Compound  System  Functional  Remark  Result
N2H4* dissociation to 2 NH2* on Mo(110) pre-covered with 3.6 Br atoms/nm²  slab area 1.12 × 10⁻¹⁴ cm² per cell  r²SCAN+rVV10//rev-vdW-DF2  the same calculation in rev-vdW-DF2 missed its lab check on clean surfaces' barriers  forward barrier Ea,fwd, referenced to the adsorbed reactant 0.39 eV; reverse Ea relative to isolated adsorbed products 3.08 eV; transition-state energy relative to that on the clean surface, both referenced to the gas phase 0.01 eV
gaseous GeMe(OH)3  name: trihydroxy(methyl)germane  ωB97X-D3(BJ)  -  Ge–C interatomic distance 1.920 Å; center-to-ligand Ge-O separation 1.775 Å; minimum bond angle θ(C–Ge–O) 111 °; largest C–Ge–O bond angle 112 °; O-Ge-O bond angle 107 °
gaseous InMe2(OSiH3)  name: dimethyl(siloxo)indium  ωB97M-V//ωB97X-D3(BJ)  -  change in cation energy upon geometry optimization from the neutral structure -0.87 eV
H-terminated Si(100)-(2×1), one H per dimer atom  etch step (*Si)2(*SiH)SiH + HF(g) + H2O(g) → (*Si)2SiHF + *SiH2 + H2O(g) (HF breaking the Si-Si dimer bond, with H2O as the proton's relay), periodic surface cell, 1.18 nm² in area  ωB97M-V//r²SCAN+rVV10 with a CCSD(T) cluster correction  r2SCAN+rVV10 missed its lab check on barriers  E(TS) − E(adsorbed state) 1.50 eV; ΔETS (relative to the separated reactants) 0.88 eV; backward barrier from the adsorbed product state 2.34 eV
second transition state for cleavage of the Si-N bond in the silicon nitride cluster model Si(OH)3-NH2 by aqueous OH⁻  4 further explicit waters, etchant at 1 mol/L, associative path; at this point: H transfer  B3LYP-D4/C-PCM  -  Si-N bond distance (bond to the leaving group) 1.866 Å; imaginary frequency (absolute value) 1022 cm^-1
Cl-capped Ge(111) with Cl bonded 1:1 to the top-layer Ge atoms  -  r²SCAN ΔSCF on r²SCAN+rVV10 geometries  a 3p hole stands in for the 3d one  Ge 3d5/2 binding energy (interior line, about 6 Å deep, referenced to the vacuum level, calibrated to one measured line) 35.44 eV
amorphous In-Ga-Zn-O (In:Ga:Zn = 10:1:1)  In atom (with a share of the trapped electrons; neighbours O at 2.15, 2.23 and 2.29 Å; nearest metal Zn at 2.72 Å; 3.75 Å from the defect) at interstitial H (charge -1; as a hydroxyl; nearest metals Zn at 2.5 Å, In at 2.6 Å, In at 2.7 Å, In at 3.4 Å and In at 3.6 Å)  HSE06 on r²SCAN geometries  such values missed their lab check, which had only other elements; a learned potential made the glass; it may ionize in a larger cell; metals trap two of the electrons, and in HSE06 such forms are almost never as stable as charge +1; includes a lasting rearrangement of the glass  ¹¹⁵In quadrupolar coupling constant C_Q -303 MHz; η (EFG) 0.41
formation of MoI2* and NH* from Mo(NH)I2* on the Mo/N-terminated (001) facet of β-phase Mo2N  -  rev-vdW-DF2  -  TS Mo···N distance (bond cleavage) 2.81 Å; transition-state imaginary-mode wavenumber with immobile slab atoms, sign dropped 91 cm^-1; net QTAIM charge on the adsorbate in the transition state -1.04 e; ΔZPE‡ (forward) -0.02 eV
gaseous Ti(OMe)4  name: tetramethoxotitanium  ωB97X-D3(BJ)  -  center-to-ligand Ti-O separation 1.796 Å; narrowest O–Ti–O angle 108 °; widest O–Ti–O angle 111 °
a-SiO2 (4.1 OH/nm²)  reaction O-H* + HfCp2Cl2 → O-Hf(C5H5)2Cl* + HCl (HfCp2Cl2 = dichlorobis(cyclopentadienyl)hafnium) at a full inhibitor layer of (dimethylamino)trimethylsilane (bound by SiMe3(NMe2) + H* → SiC3H9* + C2H7N; 2.8 per nm²), less one molecule per cell,, 1.45 nm² of surface per supercell  r²SCAN+rVV10  one patch of a glass that a learned potential made; the slab has a lower form  transition-state Bader charge of the reacting O atom -1.49 e; transition-state Bader charge of the reacting H atom 0.51 e; transition-state Bader charge of the reacting Hf atom 2.31 e; transition-state Bader charge of the reacting Cl atom -0.62 e
HfO2/SiO2 on Si(110)  Si dangling bond (backed by three Si, a centre of the Pb family) near the interface, 0.7 Å into the Si from interface 1, the upper (110) face of Si against SiO2, total charge 0, reaction: Si• + H2 → Si-H + H  LC-ωPBE + transition-state theory with a kT/h prefactor  one path at one site in one model; an end point may not be fully relaxed; the same calculation in HSE06 missed its lab check  lg(kf/s⁻¹), ZPE-corrected, at 125 °C 2.8; lg(kf/s⁻¹), ZPE-corrected, at 400 °C 7.1
bare W(110)  inhibitor layer of N,N-dimethylaniline (bound by PhNMe2 → C8H10N* + ½ H2), 1.48 nm² cell  r²SCAN+rVV10  this method missed its lab check on layers' densities and losses; its electronic state is in doubt  reaction energy per newly adsorbed molecule as the surface density rises from 2 to 2.7 molecules/nm² 1.16 eV
bond-breaking step N2H4* → NH2NH* + hydrogen adatom on iridium (111) with a preadsorbed NH density of 7.8 nm⁻²  slab area 1.03 × 10⁻¹⁴ cm² per cell  RPBE//rev-vdW-DF2  -  transition-state energy relative to that on the clean surface, both referenced to the gas phase 1.20 eV
breakdown of CH3NC(CH3)NCH2 already adsorbed on Al/Sc-terminated Al3Sc(111) into CH3CNCH3* and CH2N*  -  harmonic transition-state theory on rev-vdW-DF2  this method missed its lab check on barriers  log10 of the forward rate constant in s⁻¹ at 200 °C 4.0; log10 of the forward rate constant in s⁻¹ at 300 °C 5.4; log10 of the forward rate constant in s⁻¹ at 400 °C 6.4; common logarithm of the rate constant of the back reaction in s⁻¹ per site, at 300 °C and unit coverages 3.3; log10 of the reaction probability per incident gas molecule at 300 °C 0.0
gas-phase dissociative electron attachment e⁻ + ZnCl(Me-amd) → ZnCl⁻ + Me-amd  Me-amd: N,N'-dimethylacetamidinato  ωB97M-V//ωB97X-D3(BJ)  not checked against measurements  Eth (thermochemical, 0 K) 1.54 eV
(001) slab in vacuum with 5 cation layers cleaved from bulk θ-Al2O3 (space group C2/m)  indices in the a, b, c = 11.8, 2.9, 5.6 Å setting, adsorbate-free  r²SCAN+rVV10  not checked against measurements  interplanar spacing of cation planes 1 and 2, indexed from the surface with the higher vacuum energy level 2.837 Å; interplanar spacing of cation planes 2 and 3, indexed from the surface with the higher vacuum energy level 2.579 Å; interplanar spacing of cation planes 3 and 4, indexed from the surface with the higher vacuum energy level 2.830 Å; interplanar spacing of cation planes 4 and 5, indexed from the surface with the higher vacuum energy level 2.797 Å